First-principles data

Compound  Space group  Method  Average Y-site bond length (6 nearest neighbors) [Å]
scandium yttrium nitride (Sc₅YN₆)  P2/m  GGA-PBEsol  2.330
ScYN2  C2/m  GGA-PBEsol  2.364
Sc3YAl2N6  C2/m  GGA-PBEsol  2.306